[r²SCAN] triclinic Y5Ir2 (P-1), palladium substituting for iridium, sublattice concentration 1/8: energy of substitution = 0.51 eV
[r2SCAN+D3(BJ)-ATM] Cs2AgNbSe4 (Fddd), W substituting for Nb, 1 in 4 (remark: doubtful: it includes the strain energy of another functional's geometry): energy of substitution = 2.56 eV
[r²SCAN] chalcopyrite ZnSnP2 (I-42d), ruthenium substituting for zinc, sublattice concentration 1/8 (remark: doubtful): energy of substitution = 1.36 eV
[r²SCAN] orthorhombic AuF2 (Cmce), zinc substituting for gold, sublattice concentration 1/8 (remark: doubtful: it includes the strain energy of another functional's geometry): energy of substitution = -3.99 eV
[PBEsol] rhombohedral Pd3AuSn2Sb6 (R-3), silver substituting for palladium, sublattice concentration 1/6: energy of substitution = 1.35 eV
[LDA] BiSb3Se6 (P21/m), Cl substituting for Se (site 4 of 6), 1 in 24 (remark: doubtful: it includes the strain energy of another functional's geometry): energy of substitution = -0.65 eV
[r2SCAN+SOC] In2GaAlN4 (P-42m), Pb substituting for Ga, 1 in 4: energy of substitution = 3.51 eV
[LAK] benitoite-type BaSi4O9, boron substituting for silicon (6-fold site), sublattice concentration 1/8 (remark: doubtful: it includes the strain energy of another functional's geometry): energy of substitution = 5.31 eV
[r2SCAN+rVV10] A15 V3Co, iron substituting for vanadium, sublattice concentration 1/24: energy of substitution = 0.91 eV
[r2SCAN+SOC] trigonal Ti3TaIn2C2 (P3m1), zirconium substituting for tantalum, sublattice concentration 1/4 (remark: doubtful: it includes the strain energy of another functional's geometry): energy of substitution = -0.35 eV
[PBEsol] monoclinic B4C (Cm), gallium substituting for carbon (site 1 of 3), sublattice concentration 1/12: energy of substitution = 3.68 eV
[HSE06] orthorhombic Ti2Cu3Al3 (Pmmm), mercury substituting for aluminum (site 2 of 3), sublattice concentration 1/12 (remark: doubtful: it includes the strain energy of another functional's geometry): energy of substitution = 1.22 eV
[r²SCAN] orthorhombic Na2PdS2 (Cmc21), lead substituting for sodium (7-fold site), sublattice concentration 1/12: energy of substitution = 2.10 eV
[GAM] orthorhombic HfWSi (Pnma), aluminum substituting for silicon, sublattice concentration 1/8 (remark: doubtful: it includes the strain energy of another functional's geometry): energy of substitution = 1.86 eV
[vdW-DF2] monoclinic Ag2In2Se3Te (C2), gallium substituting for indium, sublattice concentration 1/8 (remark: doubtful: it includes the strain energy of another functional's geometry): energy of substitution = -0.04 eV
[r2SCAN+D3(BJ)-ATM] Cd3HgTe4 (Amm2), As substituting for Te (next to 4 Cd), 1 in 16 (remark: doubtful: it includes the strain energy of another functional's geometry): energy of substitution = 1.49 eV
[r²SCAN] monoclinic SnGe3S2Te2 (Pm), phosphorus substituting for sulfur (5-fold site), sublattice concentration 1/8: energy of substitution = 1.11 eV
[HSE06] rhombohedral TaIrCoAl (R3m), zinc substituting for aluminum, sublattice concentration 1/8 (remark: doubtful: it includes the strain energy of another functional's geometry): energy of substitution = 1.78 eV
[PET-OMat-S (machine-learned potential)] tetragonal Fe3B2 (P4/mbm), manganese substituting for iron (4-fold site), sublattice concentration 1/24: energy of substitution = 0.03 eV
[GAM] monoclinic CaV2O6 (C2/m), titanium substituting for vanadium, sublattice concentration 1/6 (remark: doubtful: it includes the strain energy of another functional's geometry): energy of substitution = 0.54 eV
[PBEsol] M-type LuTaO4, zinc substituting for tantalum, sublattice concentration 1/4: energy of substitution = 11.10 eV
[PET-MAD-S 1.6 (machine-learned potential)] In7GaAs5Sb3 (Pm), S substituting for As (site 4 of 5), 1 in 10: energy of substitution = -0.27 eV
[mBEEF] cubic TaIrCu4 (F-43m), silver substituting for copper, sublattice concentration 1/16 (remark: doubtful: it includes the strain energy of another functional's geometry): energy of substitution = 1.48 eV
[r²SCAN] MgZnO2 (P3m1), Al substituting for Zn, 1 in 9: energy of substitution = -2.37 eV
[LDA] orthorhombic HfPdSb (Pnma), cadmium substituting for antimony, sublattice concentration 1/8 (remark: doubtful: it includes the strain energy of another functional's geometry): energy of substitution = 0.82 eV
[HSE06] hexagonal HfPtGa (P-62c), scandium substituting for hafnium, sublattice concentration 1/12 (remark: doubtful: it includes the strain energy of another functional's geometry): energy of substitution = -0.40 eV
[vdW-DF2] orthorhombic K3Ag2F7 (Ccce), zinc substituting for silver, sublattice concentration 1/4 (remark: doubtful: it includes the strain energy of another functional's geometry): energy of substitution = -3.71 eV
[r2SCAN+SOC] trigonal Cu2Al3 (P-3m1), bismuth substituting for aluminum (11-fold site), sublattice concentration 1/18 (remark: doubtful: it includes the strain energy of another functional's geometry): energy of substitution = 2.34 eV
[MACE-MPA-0 (machine-learned potential)] tetragonal V5S4 (I4/m), antimony substituting for vanadium (12-fold site), sublattice concentration 1/15: energy of substitution = 3.20 eV
[PET-OMat-S (machine-learned potential)] orthorhombic BaAg2Sb2 (Cmme), strontium substituting for barium, sublattice concentration 1/6: energy of substitution = 0.35 eV
[r²SCAN] hexagonal Zr3Ta2Ge3 (P63/mcm), manganese substituting for zirconium, sublattice concentration 1/12: energy of substitution = 1.50 eV
[rev-vdW-DF2] triclinic Ga4Al3As7 (P1), zinc substituting for gallium (site 2 of 2), sublattice concentration 1/8 (remark: doubtful: it includes the strain energy of another functional's geometry): energy of substitution = 0.73 eV